DFT results

compound & case & method & remark & core-level N 1s binding-energy shift (relative to N bonded to 3 H in gaseous NH3) [eV] \\
\hline
α-cristobalite SiO2(101) with 4.9 single silanols per nm² & N atom (in CH5AlN; bonded to 2 H and Al; accepting an H bond from O) of the adsorbed product of the step O-AlMe2* + NH3 → O-AlMe(NH2)* + CH4 (earlier: AlMe3 monomer binds at O-H and loses Me as CH4), coverage 0.61 per nm² & PBEsol ΔSCF on r2SCAN+rVV10 geometries & not checked against measurements; the product may have lower forms & -1.51 \\